Computed values

CuCrTe2 [R-3m], at 4 GPa; r²SCAN; net spin moment 0.8 μ_B/atom
Hg2Zn5S5Se2 [R3m], +0.8% biaxial strain in the (0001) plane; HSE06; computed electronic band gap 1.7 eV
Ta$_{2}$NbTe$_{4}$ [Pm]; PBEsol; N(E) within ~0.4 eV of E$_{F}$ 0.401 states/eV per atom
ZrCoZn$_{5}$ [P4/mmm], -1.6% biaxial strain in the (001) plane; r²SCAN; ε$_{⊥}$ (normal to the (001) plane) 2.413 %
AsSb [C2/m]; r²SCAN; bulk modulus B 34 GPa
C$_{6}$H$_{4}$F$_{8}$N$_{2}$O$_{6}$ [P$\bar{1}$]; HSE06+D3(BJ); computed min. direct gap 6.533 eV
NiAgAl$_{4}$ [P3m1]; r²SCAN (remark: doubtful); N(E) within ~0.2 eV of E$_{F}$ 0.290 states/eV per atom
americium diiodide [P2$_{1}$/c]; r²SCAN; largest on-site spin moment 6.754 μB
CrIrTe [Cmcm], at 4 GPa; optB86b-vdW; N(E) within ~0.2 eV of E$_{F}$ 0.433 states/eV per atom
ordered NbSe$_{0.5}$S$_{0.5}$ [Cm], +2% biaxial strain in the (001) plane, other dimensions held; PBEsol; computed electronic band gap 0.0 eV
Ti$_{6}$O [P$\bar{3}$1m], +1% uniaxial strain along [0001]; PBEsol+DMFT; largest paramagnetic-state d-shell local moment at long times 0.119 μB; largest instantaneous d-electron local moment 1.649 μB; m*/m$_{band}$ 1.252
In2Al4PSb5 [Cm], -1.2% biaxial strain in the (001) plane; r²SCAN; mean atomic volume 29 A^3/atom